First-principles data

monoclinic hafnium oxide (No. 14), Si substituting for Hf adjacent to a native O interstitial (Si_Hf–O_i), charge +1, spin 1/2, about C1 symmetry, nucleus: Hf with 7 O at 2.05 to 2.21 Å, 2.98 Å from the atom with the most spin | r2SCAN on HSE06 geometries (remark: the isotropic part lacks core polarization) | isotropic ¹⁷⁷Hf hyperfine coupling a 6.69 MHz | axial ¹⁷⁷Hf hyperfine coupling b (A∥ = a + 2b) 1.59 MHz